Al16Sb15Te (I-43m, no. 217) by r2SCAN => net magnetization 0.00 μB per atom
Ba3O (barium oxide) (P63/mcm, no. 193) by r2SCAN+rVV10 => net magnetization 0.28 μB per atom
Na2YScSeS3 (R3m, no. 160) by r2SCAN => net magnetization 0.00 μB per atom
CsSnSb (cesium tin antimonide) (Pnma, no. 62) by r2SCAN => net magnetization 0.00 μB per atom
MgAl4SiP6 (P-421m, no. 113) by r2SCAN => net magnetization 0.00 μB per atom
MnCd2 intermetallic (Immm, no. 71) by r2SCAN => net magnetization 0.00 μB per atom
La3Cu3BiAs3 (lanthanum copper bismuth arsenide) (R3c, no. 161) by r2SCAN => net magnetization 0.00 μB per atom
Bi2MgTiO6 (bismuth magnesium titanium oxide) (P21/c, no. 14) by HSE06 => net magnetization 0.00 μB per atom
Li2Pd2H5 (lithium palladium hydride) (P4/mmm, no. 123) by PBEsol => net magnetization 0.00 μB per atom
Mg3VS4 (P-6m2) by r2SCAN+rVV10 => net magnetization 0.00 μB per atom
Ga3AlGeTe4 (P1, no. 1) by r2SCANh => net magnetization 0.00 μB per atom
ScZrN2 (scandium zirconium nitride) (P4/mmm, no. 123) by PBEsol => net magnetization 0.00 μB per atom
V2O5 (Cmm2) by r2SCAN+U+rVV10 => net magnetization 0.00 μB per atom
CdInPS (Pmn21) by r2SCAN => net magnetization 0.00 μB per atom
ScPd2Au intermetallic (P4/mmm, no. 123) by r2SCAN+rVV10 => net magnetization 0.00 μB per atom
AlSi4C4N (R3m, no. 160) by HSE06 => net magnetization 0.00 μB per atom
MgHfSb2F12 (P3, no. 143) by rev-vdW-DF2 => net magnetization 0.00 μB per atom
GeNS (Pbcn, no. 60) by r2SCAN => net magnetization 0.00 μB per atom
CaS (calcium sulfide) (F-43m, no. 216) by vdW-DF3-opt2 => net magnetization 0.00 μB per atom
W2Re2CN (P-6m2, no. 187) by PBEsol => net magnetization 0.00 μB per atom
K5Na2LiSi8 (potassium sodium lithium silicide) (P21, no. 4) by r2SCAN => net magnetization 0.00 μB per atom
TbNiAl4Ge2 (R-3m) by r2SCAN (remark: 4f moments left out) => net magnetization 0.00 μB per atom
LiMg6B2 (lithium magnesium boride) (P-6m2, no. 187) by PBEsol => net magnetization 0.00 μB per atom
Ge2SiH2SeCl2 (P21/c, no. 14) by r2SCAN+rVV10 => net magnetization 0.00 μB per atom
InSnSiAs (R3m, no. 160) by r2SCAN+rVV10 => net magnetization 0.00 μB per atom
FeCo3Be4 intermetallic (Im-3m, no. 229) by r2SCAN => net magnetization 0.48 μB per atom
Si10C9 (C222, no. 21) by r2SCAN => net magnetization 0.00 μB per atom
LaCu3Sc2O6 (lanthanum copper scandium oxide) (P-62m, no. 189) by r2SCAN => net magnetization 0.00 μB per atom
MnAl2O4 spinel by r2SCAN+U => net magnetization 0.00 μB per atom
TiSn3O8 (Pc) by HSE06 => net magnetization 0.00 μB per atom
Re6IrB3 (rhenium iridium boride) (P63mc, no. 186) by r2SCAN => net magnetization 0.00 μB per atom
Ba2PbTi4SnO12 (Pmm2, no. 25) by r2SCAN => net magnetization 0.00 μB per atom